When C2H6N8O4 [P-1] is calculated with r2SCAN+rVV10, the effective mass of holes at 20° to the ac-plane normal is 7.0 m_e and the hole eff. mass (15° from a) is 40 m_e. When La3AsS5Br2 [Cc] is calculated with r2SCAN+rVV10, the m_h at 3° to the (100) plane normal is 0.67 m_e, the hole mass 3° off the c-axis is 2.1 m_e and the m_h* along b is 3.7 m_e. When LaSiF7 [P21/c] is calculated with r2SCAN meta-GGA, the m_h* along b is 7.1 m_e, the hole eff. mass (11° from a) is 17 m_e and the hole effective mass at 11° from the normal to the ab plane is 25 m_e. We ran r2SCAN meta-GGA on Pm5SmN6 [C2/m] and found that its hole effective mass at 9° from the normal to the ab plane is 0.47 m_e and its hole effective mass perpendicular to that direction is 0.48 m_e. When RbK2IF8 [I-4m2] is calculated with r2SCAN meta-GGA, the effective mass of holes in the a–b plane is 7.7 m_e. We ran r2SCAN+rVV10 on LiCdTeI [R3m] and found that its effective mass of holes in the a–b plane is 0.44 m_e and its hole effective mass along c is 11 m_e. We ran r2SCAN+U+rVV10 on Rb2MnI5 [I4mm] and found that its effective mass of holes in the a–b plane is 0.23 m_e and its hole effective mass along c is 0.98 m_e. We ran r2SCAN meta-GGA on KZn4SbO7 [P63mc] and found that its effective mass of holes in the a–b plane is 2.5 m_e and its hole effective mass along c is 13 m_e. We ran r2SCAN meta-GGA on alpha-barium aluminum pentafluoride and found that its hole effective mass along the a axis is 9.2 m_e, its m_h* along b is 21 m_e and its hole effective mass along c is 22 m_e. When TlMnFe2Cl8 [P1] is calculated with r2SCAN+U+rVV10, the effective hole mass 3° away from the [1−10] direction is 4.6 m_e and the hole mass 15° off the c-axis is 50 m_e. When Sr6Te5 [C2/m] is calculated with r2SCAN+rVV10, the effective mass of holes in the [101] direction is 1.5 m_e, the effective mass of holes in the [10−1] direction is 7.3 m_e and the m_h* along b is 7.6 m_e. When C12H15N3O4 [P1] is calculated with r2SCAN+rVV10, the effective hole mass 11° away from the [10−1] direction is 2.6 m_e and the effective hole mass 27° away from the [1−10] direction is 8.1 m_e. We ran r2SCAN+rVV10 on mercury indium selenide [I-4] and found that its effective mass of holes in the a–b plane is 0.60 m_e and its hole effective mass along c is 0.74 m_e. We ran r2SCAN+rVV10 on C8H8K2O8Zn [C2/c] and found that its effective mass of holes in the [10−1] direction is 5.8 m_e and its effective hole mass 14° away from the [101] direction is 40 m_e. We ran r2SCAN meta-GGA on La2Zn2O5 [Pnma] and found that its hole effective mass along the a axis is 0.58 m_e and its hole effective mass along c is 0.69 m_e. When NH5VSe2O7 [P21/m] is calculated with r2SCAN+U, the hole mass 6° off the c-axis is 7.2 m_e, the m_h* along b is 17 m_e and the m_h at 6° to the (100) plane normal is 22 m_e. When Fr2Pu2O7 [C2/m] is calculated with r2SCAN meta-GGA, the hole effective mass along the a axis is 1.3 m_e and the m_h* along b is 2.4 m_e. When KDP (monobasic potassium phosphate) [I-42d] is calculated with r2SCAN meta-GGA, the effective mass of holes in the a–b plane is 19 m_e and the hole effective mass along c is 21 m_e. When Li2BaGeS4 [I-42m] is calculated with r2SCAN meta-GGA, the effective mass of holes in the a–b plane is 0.98 m_e and the hole effective mass along c is 1.4 m_e. When Rb2CeBr6 [P21/c] is calculated with r2SCAN+rVV10, the out-of-plane hole effective mass (⊥ ab) is 2.0 m_e, the m_h* along b is 3.6 m_e and the hole effective mass along the a axis is 4.0 m_e. When Ca3Mn2W2O12 [P1] is calculated with r2SCAN+U, the hole eff. mass (21° from a) is 2.9 m_e, the hole mass 12° off the c-axis is 6.3 m_e and the effective mass of holes at 21° to the ac-plane normal is 18 m_e. When RbTlBe2F8 [C2/m] is calculated with r2SCAN meta-GGA, the effective hole mass 8° away from the [10−1] direction is 7.8 m_e, the m_h* along b is 20 m_e and the effective hole mass 10° away from the [101] direction is 32 m_e. When ScAlCO [P63mc] is calculated with r2SCAN meta-GGA, the effective mass of holes in the a–b plane is 0.66 m_e and the hole effective mass along c is 3.9 m_e. We ran r2SCAN+rVV10 on CsRb3W2S8 [P-3m1] and found that its effective mass of holes in the a–b plane is 1.5 m_e and its hole effective mass along c is 17 m_e. When Tl3Mn2Cl2F5 [I4/mmm] is calculated with r2SCAN+U+rVV10, the effective mass of holes in the a–b plane is 0.56 m_e. When YbFe(PO4)2 [C2/m] is calculated with r2SCAN+U, the m_h* along b is 1.8 m_e, the hole eff. mass (20° from a) is 2.2 m_e and the hole effective mass at 20° from the normal to the ab plane is 4.6 m_e. When C13H14N4O5 [P-1] is calculated with r2SCAN+rVV10, the hole mass 14° off the c-axis is 6.6 m_e and the hole eff. mass (23° from a) is 42 m_e. We ran r2SCAN+U+rVV10 on Fe2RhCl8 [Cm] and found that its hole effective mass at 6° from the normal to the ab plane is 4.3 m_e and its hole eff. mass (6° from a) is 47 m_e. When NiMnCr2O6 [R3] is calculated with r2SCAN+U, the effective mass of holes in the a–b plane is 8.2 m_e and the hole effective mass along c is 9.8 m_e. We ran r2SCAN+rVV10 on TlAg2RhCl8 [P2/m] and found that its effective mass of holes in the [101] direction is 0.94 m_e, its m_h* along b is 0.95 m_e and its effective hole mass 3° away from the [10−1] direction is 21 m_e. When BaAg2MgF6 [P21/c] is calculated with r2SCAN meta-GGA, the m_h* along b is 5.5 m_e, the hole eff. mass (10° from a) is 7.9 m_e and the hole effective mass at 10° from the normal to the ab plane is 47 m_e. We ran r2SCAN meta-GGA on UCm6O12 [R-3] and found that its effective mass of holes in the a–b plane is 16 m_e and its hole effective mass along c is 11 m_e.